At the r²SCAN+rVV10 level, amorphous In51Sn29Zn12Ge8 oxide (remark: a learned potential made the glass) shows a harmonic heat capacity (100 K) of 0.170 J/(g K), a harmonic heat capacity (150 K) of 0.247 J/(g K), a harmonic heat capacity (200 K) of 0.307 J/(g K), a harmonic heat capacity (250 K) of 0.351 J/(g K), a harmonic heat capacity (300 K) of 0.383 J/(g K) and a harmonic heat capacity (400 K) of 0.423 J/(g K).